First-principles data

Within r²SCAN+rVV10, tetragonal RbCoBr3 in I4/mcm is found to have a net magnetization of 0.00 μ_B/atom. YAuGe in P63mc was studied in r2SCAN, where its net magnetization equals 0.00 μ_B/atom. Within HSE06, monoclinic AuPO3 in Cc is found to have a net magnetization of 0.00 μ_B/atom. ScFeCo in Cmcm was studied in PBE, where its net magnetization equals 0.87 μ_B/atom. tetragonal Ba8Bi4H2O in I4/mmm was studied in r²SCAN+rVV10, where its net magnetization equals 0.00 μ_B/atom. tetragonal Ca4LaMg4In in P4/mmm was studied in PBE, where its net magnetization equals 0.02 μ_B/atom. bixbyite-type divanadium trioxide was studied in r2SCAN (remark: the magnetic order is undecided), where its net magnetization equals 0.80 μ_B/atom. Within PBE, rhombohedral LiBr (lithium bromide) in R-3 is found to have a net magnetization of 0.00 μ_B/atom. AgFeF4 in R3 was studied in r2SCAN, where its net magnetization equals 0.00 μ_B/atom. MnTe2 in R-3m was studied in r²SCAN+rVV10, where its net magnetization equals 1.05 μ_B/atom. Within r2SCAN, MgCr7Rh2 in P4/mmm is found to have a net magnetization of 0.00 μ_B/atom. Within r2SCAN, rhombohedral NiMn2Cr2Se6 in R3 is found to have a net magnetization of 0.36 μ_B/atom.